zinc-blende GaN, iron at the gallium position (Fe(Ga)); DFT-HSE06; charge-state transition level (1+/0) referenced to the VBM 0.19 eV; charge-state transition level (1+/0) under the CBM 2.82 eV; charge-state transition level (0/1-) referenced to the VBM 2.79 eV; charge-state transition level (0/1-) under the CBM 0.21 eV [measured: GaN (P63mc): defect level below the conduction band = 0.58 eV (for Fe, acceptor, Ga site, trap E3, DLTS activation energy); GaN (wurtzite, P63mc): defect level below the conduction band = 0.7 eV (for Fe, deep acceptor)]
strontium yttrium silver sulfide Sr₂YAg₅S₆ (C2/m), missing sulfur atom (V(S)), 4i position, fractional coordinates 0.16, 0, 0.11; r²SCAN with HSE06 band edges; charge-state transition level (2+/0) referenced to the VBM 0.53 eV; charge-state transition level (2+/0) under the CBM 1.76 eV; charge-state transition level (0/1-) referenced to the VBM 2.28 eV; charge-state transition level (0/1-) under the CBM 0.01 eV
BaGeTeO6 (P312), N on O's site; DD-RSH-CAM; charge-state transition level (1+/0) referenced to the VBM 2.95 eV; charge-state transition level (1+/0) under the CBM 4.11 eV; charge-state transition level (0/1-) referenced to the VBM 4.57 eV; charge-state transition level (0/1-) under the CBM 2.49 eV
Ba(N3)2 (P21/m), C on N's site, site 2e at 0.35 0.25 0.89; r²SCAN with HSE06 band edges; charge-state transition level (0/1-) referenced to the VBM 1.61 eV; charge-state transition level (0/1-) under the CBM 3.49 eV
indium titanium oxide In₂TiO₅ (Pnma), niobium at the titanium position (Nb(Ti)); DFT-HSE06; charge-state transition level (1+/0) referenced to the VBM 3.69 eV; charge-state transition level (1+/0) under the CBM 0.00 eV
Cd₃SeS₂ (Fdd2), dysprosium at the cadmium position (Dy(Cd)), 16b (0.0, 0.25, 0); DFT-HSE06 (remark: 4f levels left out); charge-state transition level (1+/0) referenced to the VBM 1.87 eV; charge-state transition level (1+/0) under the CBM 0.02 eV
Mg2ZnS3 (Cc), Zn on S's site, site 4a at 0.38 0.08 0.13; DD-RSH-CAM (remark: further charges may be stable); charge-state transition level (4+/2+) referenced to the VBM 1.28 eV; charge-state transition level (4+/2+) under the CBM 3.77 eV; charge-state transition level (2+/1+) referenced to the VBM 2.95 eV; charge-state transition level (2+/1+) under the CBM 2.10 eV; charge-state transition level (1+/0) referenced to the VBM 3.25 eV; charge-state transition level (1+/0) under the CBM 1.80 eV
Sc₆TeO₁₂ (R-3), carbon at the oxygen position (C(O)), Wyck. 18f, x/a = 0.03, y/b = 0.19, z/c = 0.88; r²SCAN with HSE06 band edges; charge-state transition level (1-/2-) referenced to the VBM 3.55 eV; charge-state transition level (1-/2-) under the CBM 1.85 eV
barium selenide BaSe₃ (P-42₁m), missing selenium atom (V(Se)), 4e site (0.19, 0.69, 0.48); DFT-HSE06 (remark: further charges may be stable); charge-state transition level (1+/0) referenced to the VBM 0.21 eV; charge-state transition level (1+/0) under the CBM 1.70 eV
Al₄CO₄ (Cmc2₁), nitrogen at the oxygen position (N(O)), 4a position with (x, y, z) = (0, 0.2, 0.84); DFT-HSE06; charge-state transition level (1+/0) referenced to the VBM 0.59 eV; charge-state transition level (1+/0) under the CBM 4.59 eV; charge-state transition level (0/1-) referenced to the VBM 2.20 eV; charge-state transition level (0/1-) under the CBM 2.98 eV
HfZrO4 (Pc), Ga on Hf's site next to interstitial H, an ordered alloy; PBE0; charge-state transition level (1+/0) referenced to the VBM 0.93 eV; charge-state transition level (0/2-) referenced to the VBM 4.69 eV
mercury cadmium sulfide HgCdS₂ (Pmn2₁), antisite mercury on the cadmium sublattice (Hg(Cd)); DFT-HSE06; charge-state transition level (2+/0) referenced to the VBM 0.01 eV; charge-state transition level (2+/0) under the CBM 1.23 eV
gallium aluminum nitride GaAl₇N₈ (Cm), missing aluminum atom (V(Al)), 4b (0.33, 0.25, 0.17); r²SCAN with HSE06 band edges (remark: further charges may be stable); charge-state transition level (2-/3-) referenced to the VBM 3.21 eV; charge-state transition level (2-/3-) under the CBM 2.02 eV
magnesium mercury sulfide Mg₂HgS₃ (Fdd2), sulfur interstitial (Sᵢ); DFT-HSE06; charge-state transition level (2+/0) referenced to the VBM 0.85 eV; charge-state transition level (2+/0) under the CBM 1.89 eV
UO₂Cl₂ (Pnma), chlorine interstitial (Clᵢ); DD-RSH-CAM (remark: further charges may be stable); charge-state transition level (3+/1+) referenced to the VBM 0.95 eV; charge-state transition level (3+/1+) under the CBM 4.44 eV; charge-state transition level (1+/0) referenced to the VBM 2.76 eV; charge-state transition level (1+/0) under the CBM 2.63 eV; charge-state transition level (0/1-) referenced to the VBM 3.04 eV; charge-state transition level (0/1-) under the CBM 2.34 eV
indium gallium zinc oxide InGaZnO₄ (P2/m), aluminum at the zinc position neighboring a missing indium atom (Al(Zn)–V(In)), ordered alloy; DFT-HSE06 (remark: Al_Zn–v_In can rearrange into a lower defect); charge-state transition level (1-/2-) referenced to the VBM 1.26 eV; charge-state transition level (1-/2-) under the CBM 1.72 eV
vacancy-ordered double perovskite Cs₂TeI₆, iodine interstitial (Iᵢ); r²SCAN+rVV10 with HSE06 band edges; charge-state transition level (1+/0) referenced to the VBM 1.18 eV; charge-state transition level (1+/0) under the CBM 0.60 eV
sphalerite-type CdTe, phosphorus at the tellurium position neighboring a missing cadmium atom (P(Te)–V(Cd)); DFT-r2SCAN (remark: the host may rearrange around P_Te–v_Cd(-1); P_Te–v_Cd can rearrange into a lower defect); charge-state transition level (1-/2-) referenced to the VBM 0.54 eV
Ge2ON2 (Cmc21), N on O's site; DD-RSH-CAM; charge-state transition level (0/1-) referenced to the VBM 3.39 eV; charge-state transition level (0/1-) under the CBM 2.33 eV
YSi₃N₅ (P2₁2₁2₁), zirconium at the yttrium position (Zr(Y)); r²SCAN with HSE06 band edges; charge-state transition level (2-/3-) referenced to the VBM 4.76 eV; charge-state transition level (2-/3-) under the CBM 0.38 eV
monoclinic Ga₂S₃, zinc at the gallium position (Zn(Ga)), 4a position with (x, y, z) = (0.16, 0.4, 0.49); r²SCAN with HSE06 band edges (remark: further charges may be stable); charge-state transition level (0/1-) referenced to the VBM 0.86 eV; charge-state transition level (0/1-) under the CBM 2.08 eV
silver mercury aluminum telluride AgHg₂AlTe₄ (I-42m), missing silver atom (V(Ag)); DD-RSH-CAM; charge-state transition level (0/1-) referenced to the VBM 0.02 eV; charge-state transition level (0/1-) under the CBM 1.19 eV
Cu₂Al₂SeS₃ (C2), chromium at the copper position (Cr(Cu)); r²SCAN with HSE06 band edges; charge-state transition level (1+/0) referenced to the VBM 1.08 eV; charge-state transition level (1+/0) under the CBM 1.77 eV; charge-state transition level (0/1-) referenced to the VBM 2.76 eV; charge-state transition level (0/1-) under the CBM 0.09 eV
cinnabar (HgS) (P3221), Li on Hg's site; DFT-HSE06; charge-state transition level (0/1-) referenced to the VBM 1.07 eV; charge-state transition level (0/1-) under the CBM 1.23 eV
Ca₂B₆O₁₁ (P2₁/c), nitrogen at the oxygen position (N(O)), 4e site (0.11, 0.64, 0.03); r²SCAN with HSE06 band edges; charge-state transition level (0/1-) referenced to the VBM 2.40 eV; charge-state transition level (0/1-) under the CBM 5.12 eV
silver tin selenide Ag₂SnSe₃ (Imm2), chromium at the tin position (Cr(Sn)); DFT-HSE06; charge-state transition level (0/1-) referenced to the VBM 0.07 eV; charge-state transition level (0/1-) under the CBM 0.04 eV
β-Ga2O3 (C2/m), interstitial Fe; r²SCAN with HSE06 band edges (remark: further charges may be stable); charge-state transition level (4+/3+) referenced to the VBM 0.70 eV; charge-state transition level (4+/3+) under the CBM 3.48 eV; charge-state transition level (3+/2+) referenced to the VBM 2.04 eV; charge-state transition level (3+/2+) under the CBM 2.14 eV; charge-state transition level (2+/1+) referenced to the VBM 3.10 eV; charge-state transition level (2+/1+) under the CBM 1.07 eV
2H-AlN, boron at the aluminum position neighboring calcium at the aluminum position (B(Al)–Ca(Al)); PBE0; charge-state transition level (1+/0) referenced to the VBM 0.86 eV; charge-state transition level (0/1-) referenced to the VBM 1.93 eV
beta-ZrNBr, missing nitrogen atom (V(N)); r²SCAN+rVV10 with HSE06 band edges (remark: further charges may be stable); charge-state transition level (3+/2+) referenced to the VBM 0.34 eV; charge-state transition level (3+/2+) under the CBM 2.03 eV; charge-state transition level (2+/1+) referenced to the VBM 0.85 eV; charge-state transition level (2+/1+) under the CBM 1.52 eV
delafossite CuScO2 (R-3m), C on O's site; DFT-HSE06; charge-state transition level (0/1-) referenced to the VBM 1.68 eV; charge-state transition level (0/1-) under the CBM 1.92 eV; charge-state transition level (1-/2-) referenced to the VBM 2.26 eV; charge-state transition level (1-/2-) under the CBM 1.34 eV
B₂AsP (P-4m2), hydrogen in an interstitial position (Hᵢ); DFT-HSE06; charge-state transition level (1+/0) referenced to the VBM 0.70 eV; charge-state transition level (1+/0) under the CBM 1.11 eV; charge-state transition level (0/1-) referenced to the VBM 1.51 eV; charge-state transition level (0/1-) under the CBM 0.29 eV
AgScSe2 (P-3m1), interstitial Ag; DFT-HSE06; charge-state transition level (1+/0) referenced to the VBM 1.50 eV; charge-state transition level (1+/0) under the CBM 0.02 eV